First-principles data

When the (010) surface of HfSiO4 in Cmmm (13.0 Å film) is calculated with DFT-LDA, the ionization energy is 7.50 eV.

We ran PBE+D3(BJ) on a sheet of gamma-InSe in R3m (2 layers) and found that its ionization energy is 5.63 eV.

When a (100)-oriented monoclinic ordered Sn0.25Si0.75 surface in P2/m, No. 10 (22.8 Å thick hydrogen-passivated film) is calculated with r2SCAN meta-GGA, the ionization energy is 4.41 eV.

When a (11-20)-oriented trigonal zinc tin arsenide surface in P3m1, No. 156 (6.3 Å thin film) is calculated with HSEsol, the ionization energy is 5.56 eV.

When a 2D sheet of ordered InTe0.25S0.75 is calculated with r²SCAN+D3(BJ) (remark: doubtful), the ionization energy is 5.84 eV.

We ran LAK on the (11-20) surface of BiSb in R3m (8.9 Å film) and found that its ionization energy is 4.34 eV.

When a (10-10)-oriented trigonal Sn3SeTe2 surface in P-3m1, No. 164 (11.3 Å thin film) is calculated with DFT (PBEsol), the ionization energy is 4.34 eV.

When a sheet of AgP2BiSe6 in R-3 (3 layers) is calculated with PBE0@PBE (remark: doubtful: the k-mesh, or the interpolation on it, may be too coarse), the ionization energy is 6.39 eV.

We ran WC on a 2D sheet of Si3H and found that its ionization energy is 4.80 eV.

When a (010)-oriented monoclinic ordered Hf0.5Zr0.5O2 surface in P2_1/m, No. 11 (5.4 Å thin film) is calculated with HSE06@PBE, the ionization energy is 7.08 eV.

We ran vdW-DF-cx on the (110) surface of Li2O in Fm-3m (13.1 Å film) and found that its ionization energy is 4.74 eV.

When a (0001)-oriented 2H-silicon surface (9.5 Å thick hydrogen-passivated film) is calculated with HSE06@PBE, the ionization energy is 4.95 eV.

We ran DFT (PBE) on a (110)-oriented tetragonal ordered Sc0.5In0.5N surface in P4/mmm, No. 123 (9.0 Å thin film) and found that its ionization energy is 3.63 eV.

We ran DFT-LDA on the (10-10) surface of Li2ZrF6 in P-31m (17.2 Å film) and found that its ionization energy is 8.91 eV.

When a (11-20)-oriented rhombohedral InGaPAs surface in R3m, No. 160 (6.2 Å thin film) is calculated with DFT (PBE), the ionization energy is 5.13 eV.

When a (110)-oriented cubic CsKSnCl6 surface in F-43m, No. 216 (11.2 Å thin film) is calculated with HSE06@PBE, the ionization energy is 8.27 eV.